formula; symmetry; case; theory; remark; result
tetragonal AuMg4Pd5; P4/mmm; (1 1 0)-oriented surface, 6.8 Å thick; DFT-PBEsol; -; surface energy 1.23 J/m²
tetragonal GaIr2SiSr2; P4mm; neutral argon interstitial, 24-atom simulation cell; DFT-r2SCAN; -; density of states within about 0.4 eV of the Fermi level 0.435 states/eV per atom
monoclinic CdHg4S5; Cm; (0 1 0)-oriented surface, 4.2 Å thick; DFT-HSE06; -; ionization potential 6.13 eV
triclinic Al4CaMg4N8Sr; P1; -; MS2; doubtful: it includes the strain energy of another functional's geometry; energy of formation -1.18 eV per atom
rhombohedral BaInPtZn; R3m; -; vdW-DF3-opt2; -; "density of states within about 0.2 eV of the Fermi level 0.508 states/eV per atom; mean Fermi velocity 4.691 10⁵ m/s"
tetragonal Fe2Ti3Zn; P4/mmm; -; DFT-PBEsol; -; volume 13.2 Å³ per atom
SrIn2I4; C2/m; (110) surface, 13.3 Å film; DFT-PBEsol; -; electron affinity 2.71 eV
cubic Cs2F6RbSc; Fm-3m; (1 1 0)-oriented surface, 6.6 Å thick; HISS+SOC; -; electron affinity 1.15 eV
monoclinic Hf2SeTe; Pc; -; DFT-r2SCAN; -; "mean distance from Se to its 6 nearest neighbours 2.789 Å; mean distance from Te to its 6 nearest neighbours 2.821 Å"
tetragonal Ag2AsS4Zn; I-4; substitutional selenium on the arsenic site, site fraction 1/4; DFT-PBEsol; -; substitution energy 1.08 eV
Y4SbBi3; P2/c; -; DFT-HSE06; -; "shear modulus (Hill average) 36.33 GPa; Young's modulus (Hill average) 90.60 GPa; Poisson's ratio (Hill average) 0.247"
tetragonal FeMn4Ta5; P4/mmm; (1 1 0)-oriented surface, 8.6 Å thick; DFT-r2SCAN; doubtful; work function 4.78 eV
tetragonal FeIr4Zn; P4/mmm; (1 1 0)-oriented surface, 7.6 Å thick; DFT-PBEsol; not the ground state; net moment 0.40 μB per atom
tetragonal HfPdZr2; P4/mmm; neutral interstitial hafnium, 32-atom supercell, elemental reference states; vdW-DF-cx; doubtful: it includes the strain energy of another functional's geometry; defect formation energy 3.71 eV
monoclinic As4Ca3Zn2; C2/m; (0 1 0)-oriented surface, 4.1 Å thick; r2SCAN+SOC; -; electron affinity 2.85 eV
trigonal Au5CuSn6; P-31m; (10-10)-oriented surface, 19.3 Å thick; DFT (LDA); -; work function 4.57 eV
huntite-type Al3B4O12Yb; -; neutral boron-site vacancy (site 1 of 2), 40-atom supercell, elemental reference states; PET-OMat-S (machine-learned potential); -; defect formation energy 10.83 eV
cubic Ba6PdSr2; Fm-3m; (1 1 1)-oriented surface, 14.4 Å thick; optB88-vdW; doubtful: it includes the strain energy of another functional's geometry; surface energy 0.31 J/m²
tetragonal SrTiO3; I4/mcm; Rh substituting for Ti, 1 in 8; DFT-PBEsol; doubtful: the cell isn't fully relaxed; "net spin moment of the cell 1.002 μB; largest spin moment on one atom 0.538 μB"
tetragonal AgIn4; I4/m; (1 1 0)-oriented surface, 9.8 Å thick; DFT-PBEsol; -; calculated band gap 0.00 eV
CdMgTe5Zn3; -; film with its surfaces parallel to the (010) planes, about 9 Å thick, orientation given in the ordered crystal's axes, with selenium in place of the outermost tellurium; DFT (LDA); -; electron affinity 3.92 eV
cubic Lu4S3Se; Pm-3m; -; SOGGA; -; "transverse speed of sound in a polycrystal 2.158 km/s; elastic Debye temperature 268.6 K"
cubic Cl6Fr2NaTl; Fm-3m; substitutional bromine on the chlorine site, x_Br = 16.7%; mTASK; -; calculated gap between filled and empty levels 2.931 eV
trigonal Bi2S2Sb4Te7; P3m1; neutral tellurium-site vacancy (site 3 of 7), 45-atom simulation cell; vdW-DF-cx; -; calculated gap between filled and empty levels 0.088 eV
Zr3TaN4; R-3m; -; r2SCAN+SOC; -; density of states within about 0.4 eV of the Fermi level 0.342 states/eV per atom
tetragonal Pd9Ta2Te; P4/mmm; neutral antisite palladium on the tantalum sublattice, 24-atom simulation cell; MS-B86bl; doubtful; density of states within about 0.4 eV of the Fermi level 0.505 states/eV per atom
VMnAl2; -; (110) film, about 12 Å thick, with Ga for the outermost Al; DFT-PBEsol; doubtful; "mean distance to the nearest neighbour 2.471 Å; height between the outermost atoms 11.26 Å; distance from a replaced site to the nearest atom of the rest of the film 2.563 Å"
orthorhombic FeGeMn; Pmmn; (0 1 0)-oriented surface, 3.8 Å thick; mBEEF; doubtful; "density of states within about 0.2 eV of the Fermi level 0.720 states/eV per atom; spin polarisation near the Fermi level -37.77 %"
monoclinic V4W5; C2/m; (0 1 0)-oriented surface, 8.6 Å thick; CHGNet 0.3.0 (machine-learned potential); -; surface energy 2.23 J/m²
Mo3Ru; Pm-3n; Ag substituting for Ru, 1 in 8; HISS; -; density of states within about 0.4 eV of the Fermi level 0.754 states/eV per atom
rhombohedral Au6Co2Ga6Ni; R3; -; HISS; -; calculated band gap 0.00 eV
orthorhombic B4Mn2Ta; Immm; -; DFT-r2SCAN; -; "density of states within about 0.2 eV of the Fermi level 0.247 states/eV per atom; spin polarisation near the Fermi level -29.77 %; largest spin moment on one atom 2.380 μB"